First-principles data

formula & space group & system & functional & remark & result \\
\hline
amorphous SiO2/HfO2 with an oxide layer of 75% Zr and 25% V & - & - & r2SCAN & a learned potential made the glass & threshold shift -0.110 V; added thickness 2.90 Å; energy per cation from its crystalline oxide 0.213 eV \\
CaCd2Sb2(0001) (P-3m1)/Ge(111) (Fd-3m) interface & - & - & r2SCAN+rVV10 with HSE06 band edges & - & valence offset (film less substrate) 0.0969 eV; conduction offset (film less substrate) 0.00516 eV \\
2D heterostructure MgBr2/WSe2 & - & - & HSE06 with r2SCAN's spin-orbit shift & - & theoretical lower sheet's gap 1.72 eV; theoretical upper sheet's gap 5.90 eV \\
Cu2MgSiSe4(110) (Pmn2_1)/ZnO(10-10) (P6_3mc) interface & - & - & r2SCAN+rVV10 with HSE06 band edges & - & valence offset (film less substrate) 1.46 eV; conduction offset (film less substrate) 1.06 eV \\
Mo3B2(110) (P4/mbm) deposited on MnTe(10-10) (P6_3/mmc) & - & - & r2SCAN+rVV10 & - & shortest distance across 2.75 Å; interface dipole -0.378 eV \\
Ag(001) on ZnF2(110) (rutile structure) & - & - & r2SCAN+rVV10 & this method failed a lab check: a work of adhesion's change between two substrates & work of separation 0.610 J/m²; work of adhesion (at most twice the metal's surface energy) 0.614 J/m²; contact angle 122 degrees \\
P-3m1 SrMg2As2(10-11) on Fd-3m Ge(111), fit 3 & - & - & r2SCAN+rVV10 with HSE06 band edges & - & valence offset (film less substrate) -0.895 eV; conduction offset (film less substrate) 0.293 eV \\
BaI2(100) (Pnma) deposited on SrMoO4(001) (I4_1/a) & - & - & r2SCAN+rVV10 & - & work of separation 0.420 J/m²; shortest distance across 2.84 Å; interface dipole 1.08 eV \\
TcP3(100) (Pnma) deposited on CuGaO2(11-20) (R-3m) & - & - & r2SCAN+rVV10 & - & work of separation 1.26 J/m²; shortest distance across 2.25 Å; interface dipole 0.148 eV \\
Lu(10-10) (P6_3/mmc) deposited on Si(100) (Fd-3m) & - & - & r2SCAN+rVV10 & - & shortest distance across 2.74 Å; interface dipole -0.958 eV \\
P63/mmc Sr(0001) on Fm-3m PbF2(111) & - & - & r2SCAN+rVV10 & - & shortest distance across 2.33 Å; interface dipole -0.107 eV \\
P-1 Mg2V2O7(001) on Fm-3m CsH(111) & - & - & r2SCAN+rVV10 & - & work of separation 0.234 J/m²; shortest distance across 3.16 Å; interface dipole 2.45 eV \\
Fm-3m BaO(100) on Fm-3m KBr(110) & - & - & r2SCAN+rVV10 & - & work of separation 0.309 J/m²; shortest distance across 2.84 Å; interface dipole -0.562 eV \\
Cmcm Y3Ge4(001) on P-3m1 CaMg2As2(0001) & - & - & r2SCAN+rVV10 with HSE06 band edges & this method failed a lab check: a barrier's change between two metals on one substrate & electron barrier 0.907 eV; hole barrier 0.936 eV \\
Na(111) (Im-3m) deposited on Hf3Al3C5(0001) (P6_3/mmc) & - & - & r2SCAN+rVV10 & - & work of separation 0.971 J/m²; shortest distance across 2.92 Å; contact potential -0.575 eV \\
Sn(101) (I4_1/amd) deposited on Y2BiO2(101) (I4/mmm) & - & - & r2SCAN+rVV10 & - & work of separation 0.850 J/m²; shortest distance across 2.20 Å; contact potential 1.99 eV \\
Hf deposited on In2AsP(001) & - & - & r2SCAN with HSE06 band edges & this method failed a lab check: a barrier's change between two contacts on one III–V crystal; this method failed a lab check: a barrier's change between two nitrides or other such compounds on Si or Ge & electron barrier -0.112 eV; hole barrier 0.863 eV \\
TiAl(001) (P4/mmm)/GeS(100) (Pnma) & - & - & r2SCAN+rVV10 with HSE06 band edges & this method failed a lab check: a barrier's change between two metals on one substrate & electron barrier 1.02 eV; hole barrier 0.669 eV \\
P-4m2 AlInAs2(100) [zincblende (110)] on I-42d CuGaS2(101), fit 3 & - & - & r2SCAN+rVV10 with HSE06 band edges & - & valence offset (film less substrate) 0.508 eV; conduction offset (film less substrate) -0.277 eV \\
Ti2AlC(0001) (P6_3/mmc)/Mg3P2O8(011) (P2_1/c) & - & - & r2SCAN+rVV10 with HSE06 band edges & this method failed a lab check: a barrier's change between two metals on one substrate & electron barrier 2.25 eV; hole barrier 5.00 eV \\
LuS(100) (Fm-3m) deposited on YOF(0001) (R-3m) & - & - & r2SCAN+rVV10 & this method failed a lab check: work of separation & work of separation 0.542 J/m² \\
Zr5CuBi3 & P63/mcm & (21-30) surface & r2SCAN+rVV10 & - & work function 3.99 eV \\
P63mc ZnO(0001)A on P-3m1 HfSe2(0001) & - & - & r2SCAN+rVV10 with HSE06 band edges & - & valence offset (film less substrate) -2.06 eV; conduction offset (film less substrate) -0.539 eV \\
ZrIr3(100) (Pm-3m) deposited on Ti(10-11) (P6_3/mmc) & - & - & r2SCAN+rVV10 & - & work of separation 7.03 J/m²; shortest distance across 2.41 Å; contact potential 1.09 eV \\